With GGA-PBEsol, we obtain for CdP$_4$STi$_4$ (I4/mmm) a calculated energy band gap of 0.0 eV.